Q: What does r2SCAN give for Ti5Co6Cu(001) [Immm] (film thickness 12.1 Å)?
A: The vacuum work function is 4.51 eV.

Q: What does r2SCAN give for the neutral V_Cd defect (site 4 of 6) in Cd6STe5 [P3m1] (36 atoms per supercell) (remark: doubtful)?
A: The net magnetic moment of the simulation cell (spin only) is 0.228 μ_B and the maximum local spin moment is 0.049 μ_B.

Task: estimate the r2SCAN result for the neutral V_Te defect in tetragonal rubidium hexaiodotellurate (36-atom host supercell, chemical potentials taken from the elemental phases) (remark: doubtful: the cell, or its vacuum, may be too small for this result).
Answer: formation energy E_f 2.76 eV

Task: estimate the HSE06 result for the neutral V_Te defect (next to 3 Ba, 2 Ca and 1 Y) in Ba2CaYTe4 [P2/m] (32 atoms per supercell).
Answer: DOS within ~0.4 eV of EF 0.318 states/eV per atom

Q: What does r2SCAN give for AuAg2In(100) [I-4m2] (film thickness 4.2 Å)?
A: The E_surf is 0.82 J/m2.

Task: estimate the PBEsol result for Ca2Zn4Al3Sn [C222] (remark: doubtful: it relaxed to a cell whose proportions differ from the given one's by over 8%).
Answer: isotropic aggregate VP 5.228 km/s, aggregate shear-wave velocity VS 3.125 km/s and Debye temperature from elastic constants 383.0 K

Q: What does PET-MAD-S 1.6 (machine-learned potential) give for YPtGa4(110) [Cmcm] (film thickness 8.1 Å)?
A: The E_surf is 1.23 J/m2.

Task: estimate the SOGGA result for Ti2Pd2In(100) [P4/mbm] (film thickness 3.7 Å).
Answer: DOS within ~0.2 eV of EF 1.590 states/eV per atom